Calculated properties

an independent-particle absorption spectrum (r2SCAN+rVV10, shifted to HSE06's gap) predicts that CdZnTe2 (I-42d) has a theoretical maximum solar cell efficiency for a film 30 nm thick of 6.27 %, a calculated offset of the absorption edge above Eg of 0.05 eV, a birefringence value (Δn) at λ = 589 nm of 0.030 and a n(589 nm) of 3.07.
an independent-particle absorption spectrum (r2SCAN+rVV10, shifted to HSE06's gap) gives the lithium barium telluride Li2BaTe2 (I4/mmm) a theoretical maximum solar cell efficiency for a film 30 nm thick of 3.12 %, a calculated offset of the absorption edge above Eg of 0.36 eV, a birefringence value (Δn) at λ = 589 nm of 0.059 and a n(589 nm) of 2.66.
an independent-particle absorption spectrum (r2SCAN+rVV10, shifted to HSE06's gap) predicts that CuSbS3 (R-3) has a theoretical maximum solar cell efficiency for a film 30 nm thick of 10.7 %, a calculated offset of the absorption edge above Eg of 0.12 eV, a birefringence value (Δn) at λ = 589 nm of 0.616 and a n(589 nm) of 3.88.
an independent-particle absorption spectrum (r2SCAN+rVV10, shifted to HSE06's gap) gives ordered In0.5Al0.5N (Pmc2_1) a theoretical maximum solar cell efficiency for a film 30 nm thick of 2.26 %, a calculated offset of the absorption edge above Eg of 0.07 eV, a birefringence value (Δn) at λ = 589 nm of 0.050 and a n(589 nm) of 2.37.